Formula	Symmetry	System	Theory	Remark	Maximum site-projected spin moment [μ_B]
NdZnAsO	No. 129	(101) facet, 3.6 Å film	HISS	-	2.845
BaMnP2Se8	No. 147	-	HSE12s	-	4.104
VNbO4	C2/c	-	hybrid DFT (HSE06)	-	1.622
Pb2HfRuO6	No. 87	(100) facet, 11.3 Å film	TM	-	1.325
MgNi4O8	No. 166	-	DFT (PBEsol)	doubtful: the moment doesn't fit the electron count, so bands are partly filled on this k-mesh	1.436
Li2MoOF5	No. 8	-	CAM-B3LYP	doubtful: differences from other cells or methods may come from unequal k-meshes, smearings or other settings	0.547
Sn2ZrF8	No. 12	Bi incorporated on the Sn sublattice, 1 in 6	DD-RSH-CAM	doubtful: differences from other cells or methods may come from unequal k-meshes, smearings or other settings	0.534
MnHgC4N4S4	P1	-	DFT (r2SCAN)	-	4.124
βII-Li2FeSiO4	-	-	SOGGA11	-	3.518
VSnS4	No. 14	(001) facet, 6.2 Å film	DFT (r2SCAN)	-	1.069
Li2MnF5	No. 15	-	mBJ	-	3.635
BaSrCrNbO6	No. 216	-	DD-r²SCANH	not the ground state	2.826